Simulation summary

the Si–N scission reaction between F⁻ and a water-solvated silicon nitride cluster (Si(OH)F<sub>2</sub>-NHSiH<sub>3</sub>) (extra explicit waters: 3, etchant: 1 M, mechanism: associative) was studied in DLPNO-CCSD(T)/CBS//B3LYP-D4 plus ωB97M-V/SMD solvation (remark: this method missed its lab check; ωB97M-V's Si-N barriers are far below those from measured etch rates), where its overall free-energy barrier ΔG‡ (25 °C, largest climb from the reactants or any earlier minimum, even an off-pathway one) equals 68.2 kJ/mol and its lg(k/s⁻¹) per bond from Eyring theory at 25 °C and c(etchant) = 1 mol/L equals 0.9. the gas-phase reaction Ru(EtCp)Me(CO)2 + H2 → RuHMe(CO)2 + EtCpH was studied in r2SCAN-D4//PBE0-D3(BJ) (remark: not checked against measurements), where its ΔH_298K for the reaction equals 219.7 kJ/mol. The etch step (*O)3SiBr + HF(g) → (*O)2SiBrF + *OH (HF breaking the Si-O back bond) on (101) surface of α-cristobalite SiO<sub>2</sub> with a single-silanol density of 4.9 nm⁻² (cell area 1.63 nm²) was studied in transition-state theory on RPBE//r2SCAN+rVV10 (remark: r2SCAN+rVV10 missed its lab check on barriers), where its log10 of the reaction rate per free site in s⁻¹ from the gas phase at 1 Torr and 25 °C equals -20.5, its log10 of the reaction rate per free site in s⁻¹ from the gas phase at 1 Torr and 250 °C equals -10.7, its log10 of the reaction rate per free site in s⁻¹ from the gas phase at 1 Torr and 600 °C equals -5.5, its common logarithm of the rate coefficient in s⁻¹ for crossing the barrier from the adsorbed state at 25 °C equals -15.0, its common logarithm of the rate coefficient in s⁻¹ for crossing the barrier from the adsorbed state at 250 °C equals -3.4 and its common logarithm of the rate coefficient in s⁻¹ for crossing the barrier from the adsorbed state at 600 °C equals 2.8. tetragonal (P42/nmc) HfO2 with Cd on 3.12% of the cation sites and compensating vacancies on 1.56% of the O sites (stress-free, one quasi-random Hf31CdO63 cell) was studied in DFT-PBEsol (remark: not checked against measurements; the tetragonal cell has distorted in this method), where its shortest pseudocubic lattice parameter equals 5.059 Å, its median of the three pseudocubic lattice parameters equals 5.066 Å and its longest pseudocubic lattice parameter equals 5.168 Å. Within DFT-HSE06, a Si-site vacancy near SiO<sub>2</sub> on Si(001), model #3 (2.0 Å into Si from interface 2, 4-fold Si-coordinated site) (remark: one site in one model; one charge is only metastable; the defect moves or rebonds away from this site; includes a wider rearrangement of the stack; not converged with the cell's size; this method missed its lab check; includes rebonding) is found to have an unrelaxed charge transition level (+1 → 0, initial-state geometry) with respect to the valence band top of Si of 0.41 eV, an energy gained by relaxing the defect in charge state 0 from the geometry of charge state +1 of 1.86 eV, an unrelaxed charge transition level (0 → +1, initial-state geometry) with respect to the valence band top of Si of -0.12 eV and a ΔQ between the relaxed geometries of charge states +1 and 0 of 22.3 amu^½ Å. Within r2SCAN+rVV10, an antipolar Pbca HfO<sub>2</sub> (210) slab in vacuum (8 cation layers) (Miller indices referred to a 10.0 × 5.2 × 5.0 Å cell, clean surface) (remark: not checked against measurements) is found to have a surface energy per unit area (mean of both faces) of 2.06 J m-2, a relative energy ΔE referenced to monoclinic P21/c bulk of 609.1 meV per cation, a parent-crystal ΔE vs. bulk monoclinic (P21/c) of 24.0 meV per cation and a size of the vacuum-level shift from one face to the other of 0.00 eV. Within BEEF-vdW on rescaled rev-vdW-DF2 geometries, Cu-substituted TaSi<sub>2</sub>(10-12) (Si-terminated, one Si → Cu, site depth 1.9 Å) (remark: the same calculation in rev-vdW-DF2 missed its lab check on pure metals) is found to have an E<sub>f</sub>(Cu_Si) with respect to solid Cu and Si of 1.46 eV and a solute segregation energy (zero at the corresponding site 4.2 Å deep, negative where this site is more stable) of 0.13 eV. Within r2SCAN+rVV10, the band of the antisymmetric N-H stretch of NH2 bonded to Si (2 modes per cell) at the reacting site after the step N-H* + Hf(NMe2)4 → N-Hf(NMe2)3* + HNMe2 on β-Si<sub>3</sub>N<sub>4</sub>(0001) surface terminated with 6.0 NH<sub>2</sub> and 6.0 NH per nm² (1.5 nm² surface cell) (remark: the product may have lower forms) is found to have an average bond length for the stretching mode of 1.012 Å and a Cartesian interatomic force constant along the bond of 41.6 eV/Å².